First-principles data

With r²SCAN, we obtain for Fe2Co3MnNi2 (Pmmm) a DOS near EF (about ±0.2 eV) of 0.568 states/eV per atom, an electron spin polarization in an energy window around EF of -50.12 % and a largest local spin magnetic moment μ_spin of 3.458 μB.
With DFT-LDA, we obtain for Pb6Sn3Si (#160) a DOS near EF (about ±0.2 eV) of 0.175 states/eV per atom.
Calculations on ZrTaNbN3 (Imm2) (+1% uniaxial strain along [100]) with rev-vdW-DF2 yield a DOS near EF (about ±0.2 eV) of 0.383 states/eV per atom.
Calculations on gold dioxide (AuO2) (#69) with LAK yield a DOS near EF (about ±0.2 eV) of 0.759 states/eV per atom and a mean magnitude of the group velocity on the Fermi surface of 2.532 10⁵ m/s.
With DFT-LDA, we obtain for TiPt2IrSi4 (Pm) (remark: doubtful) a DOS near EF (about ±0.2 eV) of 0.363 states/eV per atom.
Calculations on RhRu3 (#221) (under biaxial strain of +3% in the (110) plane, other dimensions fixed) with GGA-PBEsol yield a DOS near EF (about ±0.2 eV) of 1.057 states/eV per atom, a mean magnitude of the group velocity on the Fermi surface of 5.697 10⁵ m/s, an E_strain of 55.92 meV atom⁻¹ and an average of the two in-plane principal stresses (tension taken as positive) of 20.59 GPa.
With rev-vdW-DF2, we obtain for AgSb2AlTe5 (#156) a DOS near EF (about ±0.2 eV) of 0.199 states/eV per atom.
With revTPSS, we obtain for Nb2Ta2CN3 (#123) a DOS near EF (about ±0.2 eV) of 0.466 states/eV per atom.